r2SCAN gives tetragonal Fe2 Pd1 Pt1 (#123) a magnetisation of 1.50 T and a spin polarisation at Fermi level of -63 %.
r2SCAN+rVV10 predicts that monoclinic Ba2 S6 Th1 U1 (#14) has an effective density of valence states at 300 K of 6.1e+20 per cm³, a distance to the next valence band of its spin of 0.00 eV and a distance to the valence top of the other spin of 1.40 eV.